Calculated properties

r2SCAN+rVV10 shifted to the HSE06 gap run on K3Pm2SmTe6 (space group C2/m) finished: index of refraction at 589 nm for light polarized perpendicular to the ab-plane = 2.61, refractive index nb at 589 nm = 2.96, real part of the refractive index for E ∥ a at 589 nm = 2.96
r2SCAN run on PdPt2Ag (space group R-3m) finished: interband part of Im ε(ω) at a photon energy of 3 eV = 11, interband part of Im ε(ω) at a photon energy of 5 eV = 4.9
r2SCAN+rVV10 run on NaHg2TcO4 (space group I-4m2) finished: Tc NQCC (absolute value) = 2.32 MHz, highest Tc NQR frequency = 0.387 MHz, electric field gradient Vzz at O = 3.05 ×10²¹ V/m², oxygen electric field gradient (EFG) asymmetry parameter = 0.03, O NQCC (absolute value) = 1.89 MHz, highest O NQR frequency = 0.566 MHz
r2SCAN+U run on Ta2VO6 (space group C2/m) finished: bandgap pressure coefficient αP = -29.4 meV/GPa, computed V(dE_g/dV) = 3.50 eV, computed direct band gap deformation potential ∂Eg,dir/∂ln V = 3.73 eV, logarithmic derivative of the magnetic moment with respect to volume = 0.06, bulk modulus −V(∂P/∂V) = 119 GPa
r2SCAN run on Zr6Bi2Sb (space group P-62m) finished: nearest-neighbour Zr–Sb distance = 2.82 angstrom, nearest-neighbour Zr–Bi distance = 2.97 angstrom
r2SCAN run on Sr2Ag3GaGe4 (space group P-4m2) finished: bulk resistivity times mean free path along the axis where the product is largest = 68.1 ×10⁻¹⁶ Ω m²
r2SCAN run on Sc3MgO (space group Cm) finished: L* (CIELAB colour) = 77, CIE 1976 a* coordinate = 1, CIE b* = 5, C* value in CIELAB color space = 5
HSE06 run on FeO3 (space group C2/m) finished: computed band gap Eg = 2.76 eV